Q: What does vdW-DF2 give for Cd₇CaO₈ in P3m1 (remark: doubtful: the gap is so narrow that the bands may be inverted)?
A: The hole effective mass (harmonic mean over directions) is 0.261 m0.

Task: estimate the MS1 result for Pb₂BeMgP₄ in I4̄.
Answer: hole effective mass (harmonic mean over directions) 0.193 m0

Q: What does PBEsol give for lithium thioindate in R3m?
A: The hole effective mass (harmonic mean over directions) is 0.695 m0, the Hill-averaged shear modulus GH is 14.87 GPa, the E_VRH is 39.28 GPa, the elastic tensor component C11 is 73.55 GPa and the elastic tensor component C12 is 33.95 GPa.

Q: What does PBEsol give for InAl2P2As in P3m1?
A: The hole effective mass (harmonic mean over directions) is 0.222 m0, the Hill-averaged shear modulus GH is 37.65 GPa, the E_VRH is 96.61 GPa, the elastic tensor component C11 is 130.9 GPa and the elastic tensor component C12 is 48.30 GPa.